Calculated properties

adlayer of cymene on Ru(10-11), 1.59 nm² cell, cymene: p-cymene; rev-vdW-DF2 (remark: not checked against measurements; at best metastable in rev-vdW-DF2; a forced packing, past saturation); E<sub>ads</sub> per adsorbate at 3.2 nm⁻² (average, negative = bound) -0.27 eV; E<sub>ads</sub> per adsorbate at 3.8 nm⁻² (average, negative = bound) 0.98 eV
CH<sub>2</sub>CHCHCH<sub>2</sub>(ads) on Ir(111), 1.03 nm² cell; r²SCAN+rVV10//rev-vdW-DF2; E<sub>ads</sub> per adsorbate at 1.0 nm⁻² (average, negative = bound) -2.83 eV; E<sub>ads</sub> per adsorbate at 1.9 nm⁻² (average, negative = bound) -2.71 eV; E<sub>ads</sub> per adsorbate at 2.9 nm⁻² (average, negative = bound) -2.64 eV; E<sub>ads</sub> per adsorbate at 3.9 nm⁻² (average, negative = bound) -2.33 eV
an adlayer of C6H6 on Si-terminated C54-TiSi2(111), 1.82 nm² cell; RPBE//rev-vdW-DF2 (remark: not checked against measurements); E<sub>ads</sub> per adsorbate at 0.6 nm⁻² (average, negative = bound) 0.22 eV; E<sub>ads</sub> per adsorbate at 1.1 nm⁻² (average, negative = bound) 0.23 eV; E<sub>ads</sub> per adsorbate at 1.7 nm⁻² (average, negative = bound) 0.25 eV; E<sub>ads</sub> per adsorbate at 2.2 nm⁻² (average, negative = bound) 0.27 eV; E<sub>ads</sub> per adsorbate at 3.3 nm⁻² (average, negative = bound) 0.53 eV
C<sub>6</sub>H<sub>6</sub> adlayer on Al-terminated Al<sub>3</sub>Ti(110), 1.87 nm² cell; r²SCAN+rVV10//rev-vdW-DF2 (remark: not checked against measurements; at best metastable in rev-vdW-DF2; a forced packing, past saturation; lies above a mixture of thinner and denser layers in rev-vdW-DF2); E<sub>ads</sub> per adsorbate at 3.7 nm⁻² (average, negative = bound) 0.84 eV
adlayer of vtms on Cu(111), 1.41 nm² cell, vtms: vinyltrimethylsilane, SiC5H12; rev-vdW-DF2 (remark: not checked against measurements; at best metastable in rev-vdW-DF2); E<sub>ads</sub> per adsorbate at 2.8 nm⁻² (average, negative = bound) -0.55 eV
an adlayer of NH3 on Mo(111), 1.2 nm² cell; rev-vdW-DF2; E<sub>ads</sub> per adsorbate at 0.8 nm⁻² (average, negative = bound) -1.09 eV; E<sub>ads</sub> per adsorbate at 3.3 nm⁻² (average, negative = bound) -0.98 eV; E<sub>ads</sub> per adsorbate at 5.8 nm⁻² (average, negative = bound) -0.86 eV; E<sub>ads</sub> per adsorbate at 7.5 nm⁻² (average, negative = bound) -0.74 eV; E<sub>ads</sub> per adsorbate at 9.2 nm⁻² (average, negative = bound) -0.62 eV
CH<sub>3</sub>-covered Mo/Si-terminated tetragonal MoSi<sub>2</sub>(110), 1.25 nm² cell; rev-vdW-DF2 (remark: not checked against measurements); E<sub>ads</sub> per adsorbate at 0.8 nm⁻² (average, negative = bound) -2.06 eV; E<sub>ads</sub> per adsorbate at 5.6 nm⁻² (average, negative = bound) -2.05 eV; E<sub>ads</sub> per adsorbate at 7.2 nm⁻² (average, negative = bound) -1.99 eV
C<sub>6</sub>H<sub>6</sub>* adlayer on β-Mo<sub>2</sub>N(001) (Mo/N termination), 1.62 nm² cell; rev-vdW-DF2 (remark: not checked against measurements; at best metastable in rev-vdW-DF2; a forced packing, past saturation); E<sub>ads</sub> per adsorbate at 3.1 nm⁻² (average, negative = bound) -1.40 eV; E<sub>ads</sub> per adsorbate at 3.7 nm⁻² (average, negative = bound) -0.35 eV
an adlayer of tmeda on Co/Si-terminated CoSi(100), 1.17 nm² cell, tmeda: tetramethylethylenediamine; rev-vdW-DF2 (remark: not checked against measurements); E<sub>ads</sub> per adsorbate at 0.9 nm⁻² (average, negative = bound) -2.02 eV; E<sub>ads</sub> per adsorbate at 1.7 nm⁻² (average, negative = bound) -1.62 eV; E<sub>ads</sub> per adsorbate at 2.6 nm⁻² (average, negative = bound) -1.18 eV
NO(ads) on Pt(111), 1.29 nm² cell; r²SCAN+rVV10//rev-vdW-DF2 (remark: a forced packing, past saturation); E<sub>ads</sub> per adsorbate at 13.2 nm⁻² (average, negative = bound) -1.30 eV; E<sub>ads</sub> per adsorbate at 14.8 nm⁻² (average, negative = bound) -1.08 eV
AlCl(ads) on IrAl(110), mixed Al–Ir termination, 1.02 nm² cell; r²SCAN+rVV10//rev-vdW-DF2 (remark: not checked against measurements); E<sub>ads</sub> per adsorbate at 7.8 nm⁻² (average, negative = bound) -3.66 eV; E<sub>ads</sub> per adsorbate at 8.8 nm⁻² (average, negative = bound) -3.52 eV
CO(ads) on CoSi<sub>2</sub>(110), mixed Co–Si termination, 1.21 nm² cell; RPBE//rev-vdW-DF2 (remark: not checked against measurements); E<sub>ads</sub> per adsorbate at 9.9 nm⁻² (average, negative = bound) -0.88 eV; E<sub>ads</sub> per adsorbate at 10.7 nm⁻² (average, negative = bound) -0.72 eV
AlCl(ads) on Rh(111), 1.01 nm² cell; RPBE//rev-vdW-DF2 (remark: not checked against measurements; lies above a mixture of thinner and denser layers in rev-vdW-DF2); E<sub>ads</sub> per adsorbate at 3.0 nm⁻² (average, negative = bound) -2.91 eV; E<sub>ads</sub> per adsorbate at 4.0 nm⁻² (average, negative = bound) -2.93 eV; E<sub>ads</sub> per adsorbate at 5.0 nm⁻² (average, negative = bound) -2.90 eV; E<sub>ads</sub> per adsorbate at 7.0 nm⁻² (average, negative = bound) -2.91 eV
CH<sub>3</sub>(ads) on TiN(100), mixed N–Ti termination, 1.07 nm² cell; optB88-vdW//rev-vdW-DF2 (remark: not checked against measurements); E<sub>ads</sub> per adsorbate at 0.9 nm⁻² (average, negative = bound) -1.88 eV; E<sub>ads</sub> per adsorbate at 2.8 nm⁻² (average, negative = bound) -1.87 eV; E<sub>ads</sub> per adsorbate at 5.6 nm⁻² (average, negative = bound) -1.83 eV; E<sub>ads</sub> per adsorbate at 6.5 nm⁻² (average, negative = bound) -1.78 eV; E<sub>ads</sub> per adsorbate at 7.5 nm⁻² (average, negative = bound) -1.72 eV; E<sub>ads</sub> per adsorbate at 8.4 nm⁻² (average, negative = bound) -1.63 eV
an adlayer of CH3 on Si-terminated Mo5Si3(110), 1.01 nm² cell; RPBE//rev-vdW-DF2 (remark: not checked against measurements); E<sub>ads</sub> per adsorbate at 10.9 nm⁻² (average, negative = bound) -1.13 eV
adsorbed NH<sub>3</sub> on the Ru/Si-terminated (110) surface of CsCl-type RuSi, 0.97 nm² cell; r²SCAN+rVV10//rev-vdW-DF2 (remark: not checked against measurements); E<sub>ads</sub> per adsorbate at 1.0 nm⁻² (average, negative = bound) -1.10 eV; E<sub>ads</sub> per adsorbate at 2.1 nm⁻² (average, negative = bound) -1.03 eV; E<sub>ads</sub> per adsorbate at 3.1 nm⁻² (average, negative = bound) -0.93 eV; E<sub>ads</sub> per adsorbate at 4.1 nm⁻² (average, negative = bound) -0.87 eV; E<sub>ads</sub> per adsorbate at 5.1 nm⁻² (average, negative = bound) -0.75 eV; E<sub>ads</sub> per adsorbate at 6.2 nm⁻² (average, negative = bound) -0.65 eV
CH<sub>3</sub>(ads) on Ti<sub>5</sub>Si<sub>3</sub>(0001), mixed Si–Ti termination, 1.44 nm² cell; r²SCAN+rVV10//rev-vdW-DF2 (remark: not checked against measurements; the surface itself rearranges; at best metastable in rev-vdW-DF2; run without spin, with rev-vdW-DF2's change with spin added); E<sub>ads</sub> per adsorbate at 11.1 nm⁻² (average, negative = bound) -1.50 eV
adlayer of iPr-dad on Co(0001), 1.33 nm² cell, iPr-dad: 1,4-diisopropyl-1,4-diazabutadiene; optB88-vdW//rev-vdW-DF2 (remark: not checked against measurements; a forced packing, past saturation); E<sub>ads</sub> per adsorbate at 3.0 nm⁻² (average, negative = bound) -0.63 eV
adlayer of cod on Si-terminated IrSi(011) (axes b < a < c), 1.57 nm² cell, cod: 1,5-cyclooctadiene; r²SCAN+rVV10//rev-vdW-DF2 (remark: not checked against measurements); E<sub>ads</sub> per adsorbate at 0.6 nm⁻² (average, negative = bound) -2.36 eV; E<sub>ads</sub> per adsorbate at 1.3 nm⁻² (average, negative = bound) -2.31 eV; E<sub>ads</sub> per adsorbate at 1.9 nm⁻² (average, negative = bound) -2.17 eV; E<sub>ads</sub> per adsorbate at 2.5 nm⁻² (average, negative = bound) -2.06 eV; E<sub>ads</sub> per adsorbate at 3.2 nm⁻² (average, negative = bound) -1.61 eV; E<sub>ads</sub> per adsorbate at 3.8 nm⁻² (average, negative = bound) -1.32 eV
C<sub>6</sub>H<sub>6</sub>(ads) on W(110), 1.78 nm² cell; RPBE//rev-vdW-DF2 (remark: not checked against measurements; at best metastable in rev-vdW-DF2; a forced packing, past saturation); E<sub>ads</sub> per adsorbate at 3.4 nm⁻² (average, negative = bound) 0.20 eV
an adlayer of PF3 on Ni(111), 0.85 nm² cell; RPBE//rev-vdW-DF2 (remark: not checked against measurements); E<sub>ads</sub> per adsorbate at 1.2 nm⁻² (average, negative = bound) -0.80 eV; E<sub>ads</sub> per adsorbate at 2.4 nm⁻² (average, negative = bound) -0.77 eV; E<sub>ads</sub> per adsorbate at 3.5 nm⁻² (average, negative = bound) -0.74 eV; E<sub>ads</sub> per adsorbate at 4.7 nm⁻² (average, negative = bound) -0.72 eV; E<sub>ads</sub> per adsorbate at 5.9 nm⁻² (average, negative = bound) -0.01 eV
NO adlayer on Si-terminated TaSi<sub>2</sub>(10-12), 1.53 nm² cell; RPBE//rev-vdW-DF2 (remark: not checked against measurements; the surface itself rearranges; at best metastable in rev-vdW-DF2; lies above a mixture of thinner and denser layers in rev-vdW-DF2); E<sub>ads</sub> per adsorbate at 8.5 nm⁻² (average, negative = bound) -1.24 eV
an adlayer of CH3 on Al/Rh-terminated RhAl(110), 1.01 nm² cell; rev-vdW-DF2 (remark: not checked against measurements); E<sub>ads</sub> per adsorbate at 1.0 nm⁻² (average, negative = bound) -1.93 eV; E<sub>ads</sub> per adsorbate at 3.0 nm⁻² (average, negative = bound) -1.90 eV; E<sub>ads</sub> per adsorbate at 4.9 nm⁻² (average, negative = bound) -1.88 eV; E<sub>ads</sub> per adsorbate at 5.9 nm⁻² (average, negative = bound) -1.86 eV; E<sub>ads</sub> per adsorbate at 7.9 nm⁻² (average, negative = bound) -1.80 eV; E<sub>ads</sub> per adsorbate at 8.9 nm⁻² (average, negative = bound) -1.71 eV